DFT results

crystal; space group; case; method; remark; work function [eV]; experimental value
nickel monosilicide(011) surface; No. 62; outer planes as cut: Si2/Si2/Ni2/Ni2 at depths of 0.0/1.0/1.7/2.1 Å, axes: 5.2 × 3.4 × 5.6 Å; RPBE//rev-vdW-DF2; "not checked against measurements; the surface reconstructs far from this termination"; 4.38; NiSi (Pnma): work function = 4.7 eV
AlMo3(100) surface; No. 223; outer planes as cut: AlMo2/Mo/AlMo2/Mo at depths of 0.0/1.2/2.5/3.7 Å; RPBE//rev-vdW-DF2; not checked against measurements; 4.47; -